Computed values

According to DFT-r2SCAN, a gallium-for-tin substitution in CaNi4Sn2 (space group I4/mcm) (substituted fraction x = 1/8) has an electronic DOS in a window of about ±0.4 eV centered on the Fermi energy of 0.661 states/eV per atom.

According to BEEF-vdW, a ruthenium-for-iron substitution in L12 FePd3 (substituted fraction x = 1/8) has an electronic DOS in a window of about ±0.4 eV centered on the Fermi energy of 1.010 states/eV per atom, a spin polarisation of the electronic states near the Fermi level of -56.46 % and a maximum site-projected spin moment of 3.266 μB.

According to DFT-HSE06, L12 PdCu3 (space group Pm-3m) has an electronic DOS in a window of about ±0.4 eV centered on the Fermi energy of 0.250 states/eV per atom.

At the r²SCAN+SOC level, an aluminum-for-germanium substitution in Sc10Ge3Te3 (space group P31m) (substituted fraction x = 1/9) shows an electronic DOS in a window of about ±0.4 eV centered on the Fermi energy of 0.755 states/eV per atom.

According to DFT-PBEsol, a gold-for-platinum substitution in PtCu3 (space group Pm-3m) (substituted fraction x = 1/8) has an electronic DOS in a window of about ±0.4 eV centered on the Fermi energy of 0.421 states/eV per atom.

According to DFT-r2SCAN, a lithium-for-gallium substitution (site 2 of 2) in SrPd2Ga (space group C2/m) (substituted fraction x = 1/9) has an electronic DOS in a window of about ±0.4 eV centered on the Fermi energy of 0.378 states/eV per atom.

At the DFT-HSE06 level, Mg3RuPd2InGe2 (space group Amm2) shows an electronic DOS in a window of about ±0.4 eV centered on the Fermi energy of 0.338 states/eV per atom, a shear modulus (VRH average) of 37.75 GPa, an isotropic Young's modulus in the Voigt–Reuss–Hill (VRH) scheme of 101.1 GPa, a Γ-point frequency of the computational cell's topmost phonon branch of 293.5 1/cm, a polycrystalline Poisson's ratio ν (Hill average) of 0.339 and a polycrystalline P-wave velocity of 4.669 km/s.

According to DFT-PBEsol, a neutral Rh-on-In antisite in Sc3RhIn3Sn2 (space group P31m) (27-atom cell) has an electronic DOS in a window of about ±0.4 eV centered on the Fermi energy of 0.456 states/eV per atom.

According to DFT-r2SCAN, Zr4N (space group Pm-3m) has an electronic DOS in a window of about ±0.4 eV centered on the Fermi energy of 0.807 states/eV per atom.

At the DFT-r2SCAN level, a neutral tin-on-copper antisite (site 3 of 3) in NiAu4Cu3Sn4 (space group Pmmm) (24-atom simulation cell) shows an electronic DOS in a window of about ±0.4 eV centered on the Fermi energy of 0.359 states/eV per atom.

According to optB86b-vdW, a tin-for-tungsten substitution in WAl5 (space group P6322) (substituted fraction x = 1/8) has an electronic DOS in a window of about ±0.4 eV centered on the Fermi energy of 0.310 states/eV per atom.

According to DFT-HSE06, La2Au3AgSi4 (space group P-4m2) has an electronic DOS in a window of about ±0.4 eV centered on the Fermi energy of 0.263 states/eV per atom.

According to mTASK, IrCoNi4Al6 (space group Fmm2) (remark: doubtful: the run may have ended in a false, metastable or unconverged electronic or spin state) has an electronic DOS in a window of about ±0.4 eV centered on the Fermi energy of 0.423 states/eV per atom.

At the DFT-r2SCAN level, a magnesium-for-rhodium substitution in Ti2Rh (space group I4/mmm) (substituted fraction x = 1/9) shows an electronic DOS in a window of about ±0.4 eV centered on the Fermi energy of 0.607 states/eV per atom.

According to DFT (LDA), a neutral vacant scandium site (3-fold site) in Sc6InS4 (space group P21/m) (44-atom simulation cell) has an electronic DOS in a window of about ±0.4 eV centered on the Fermi energy of 0.594 states/eV per atom.

At the DFT-HSE06 level, neutral interstitial sulfur in AuNbS3 (space group Cmcm) (30-atom simulation cell) shows an electronic DOS in a window of about ±0.4 eV centered on the Fermi energy of 0.115 states/eV per atom.